First-principles data

At the TPSS level, AlIn₃N₄ [Cm] (remark: doubtful: the gap is so narrow that the bands may be inverted) shows a conduction-band effective mass of 0.05 m_0.
According to DFT (LDA), SiGe₂N₄ [P2₁/m] ((010) in-plane biaxial strain of +1%) has a conduction-band effective mass of 0.37 m_0.